DFT-PBEsol gives SrPbTeO<sub>6</sub> in P312, no. 149 (remark: without LO-TO splitting) a highest Γ-point phonon frequency of 650 cm-1.
AM05 gives RbBaBi in P6<sub>3</sub>/mmc, no. 194 (remark: without LO-TO splitting) a highest Γ-point phonon frequency of 99 cm-1.